formula, symmetry, system, theory, remark, isotropic ¹¹B hyperfine coupling constant [MHz], ¹¹B anisotropic hyperfine constant b (A∥ = a + 2b) [MHz], ¹¹B nuclear quadrupole coupling eQV_zz/h [MHz], spin density integrated over the atom's Voronoi cell [electrons]
h-BN, P63/mmc, "Si on B's site next to interstitial H, at the measured lattice, charge +1, spin 1/2, about Cs symmetry, nucleus: B with 3 N at 1.42 to 1.47 Å, 2.65 Å from the atom with the most spin, mean of 2 alike", DD-PBE0 on HSE06 geometries, this charge is never the stable one, -1.01, 0.65, 3.72, 0.007